Computed values

With r2SCAN+U, we obtain for tetragonal CrTiWO6 (P42nm) an average net Bader charge per Cr atom of 1.93 e, an average net Bader charge per Ti atom of 2.42 e, an average net Bader charge per W atom of 2.92 e and an average net Bader charge per O atom of -1.21 e.
With r2SCAN+rVV10, we obtain for C12H16Br2O2 (P-1) an average net Bader charge per C atom of 0.13 e, an average net Bader charge per H atom of 0.05 e, an average net Bader charge per O atom of -1.17 e and an average net Bader charge per Br atom of -0.05 e.
Calculations on rhombohedral Rb3Y3NpS8 (R-3m) with r2SCAN+rVV10 yield an average net Bader charge per Rb atom of 0.82 e, an average net Bader charge per Y atom of 2.04 e, an average net Bader charge per Np atom of 2.05 e and an average net Bader charge per S atom of -1.33 e.
Calculations on cubic CoNiCuAl (F-43m) with r2SCAN yield an average net Bader charge per Co atom of -0.73 e, an average net Bader charge per Ni atom of -0.96 e, an average net Bader charge per Cu atom of -0.15 e and an average net Bader charge per Al atom of 1.84 e.